DFT results

Task: estimate the r2SCAN+rVV10 result for C$_{14}$H$_{14}$CdN$_{2}$O$_{5}$ (space group P$\bar{1}$).
Answer: effective mass m$_{n}$* for electrons 5° away from the a axis 2.9 mₑ and effective mass of electrons at an angle of 12° to the crystallographic b axis 14 mₑ

Task: estimate the r2SCAN+rVV10 result for C$_{24}$H$_{31}$KN$_{4}$O$_{16}$ (space group P$\bar{1}$).
Answer: effective mass m$_{n}$* for electrons 18° away from [11$\bar{1}$] 13 mₑ and effective mass m$_{n}$* for electrons 16° away from [1$\bar{1}$1] 26 mₑ

Task: estimate the r2SCAN+rVV10 result for HgI$_{6}$NpTl$_{2}$ (space group R3).
Answer: m$_{e}$* (∥ ab) 13 mₑ and effective mass of electrons along the crystallographic c axis 25 mₑ

Task: estimate the r2SCAN+rVV10 result for rhombohedral RbLiGa2Br8 (space group R-3, #148).
Answer: m$_{e}$* (∥ ab) 0.47 mₑ and effective mass of electrons along the crystallographic c axis 0.69 mₑ